Calculated properties

| Compound | System | Method | Remark | Result |
|---|---|---|---|---|
| Al(CH3CH(CH2)CH3)2Cl on Al/Co-terminated CoAl(110) | - | optB88-vdW//rev-vdW-DF2 | the same calculation in rev-vdW-DF2 missed its lab check; some starts fell apart, so it may be short-lived | adsorption energy (negative if bound) -2.11 eV; formation energy (against Al(s), CH4(g), HCl(g) and H2(g)) 1.66 eV |
| NH3 on the fluorinated (001) surface of monoclinic HfO2 carrying 7.6 bridging F atoms per nm² | coverage 0.95 per nm², intact | r2SCAN+rVV10 | not checked against measurements; one of several forms of this termination; the surface is metastable, as it has a lower form | adsorption energy (negative if bound) -1.59 eV |
| N2O on 1 ML CH3-capped Si(111) (one CH3 atop each top Si) | coverage 0.87 per nm², intact | r2SCAN+rVV10 | not checked against measurements; at best metastable, as a reacted form is lower in r2SCAN+rVV10 | adsorption energy (negative if bound) -0.16 eV |
| CH3 on the bare rhodium (111) surface | coverage 1.01 per nm², intact | rev-vdW-DF2 | the same calculation in r2SCAN+rVV10 missed its lab check | adsorption energy (negative if bound) -2.14 eV |
| CH3NCH2 adsorbed on the Al/Sc-terminated Al3Sc(111) surface | - | RPBE//rev-vdW-DF2 | the same calculation in rev-vdW-DF2 missed its lab check | adsorption energy (negative if bound) -1.06 eV; formation energy (against CH4(g), NH3(g) and H2(g)) 2.26 eV |
| C2H4 on the bare copper (111) surface | coverage 1.14 per nm², intact | vdW-DF2 | the same calculation in r2SCAN+rVV10 missed its lab check | adsorption energy (negative if bound) -0.22 eV |
| Sn(NMe2)4 adsorbed on fluorinated wurtzite ZnO(10-10), with 11.9 F per nm² | coverage 0.75 per nm², intact | RPBE-D3//r2SCAN+rVV10 | not checked against measurements; the surface is metastable, as it has a lower form; a bond of the surface opens | adsorption energy (negative if bound) -2.26 eV |
| H2S on hydroxylated m-ZrO2(-111) (2.3 terminal OH, 2.3 bridging OH, 2.3 H2O per nm²) | coverage 0.75 per nm², intact | HSE06-D3//r2SCAN+rVV10 | not checked against measurements | adsorption energy (negative if bound) -0.73 eV |
| trimethylsilyl chloride on clean Ni(111) | coverage 1.20 per nm², intact | rev-vdW-DF2 | the same calculation in r2SCAN+rVV10 missed its lab check | adsorption energy (negative if bound) -0.57 eV |
| SiMe3(OH) adsorbed on bare RuAl(110) | coverage 1.00 per nm², intact | vdW-DF2 | the same calculation in r2SCAN+rVV10 missed its lab check | adsorption energy (negative if bound) -0.66 eV |
| C2H4 on hydroxylated h-La2O3(0001) (10.0 OH/nm²) | coverage 0.83 per nm², intact | r2SCAN+rVV10 | not checked against measurements; one of several forms of this termination; the surface is metastable, as it has a lower form | adsorption energy (negative if bound) -0.36 eV |
| NO adsorbed on Co/Si-terminated CoSi2(110) | - | r2SCAN+rVV10//rev-vdW-DF2 | the same calculation in rev-vdW-DF2 missed its lab check | adsorption energy (negative if bound) -2.12 eV; formation energy (against NH3(g), H2O(g) and H2(g)) 2.34 eV |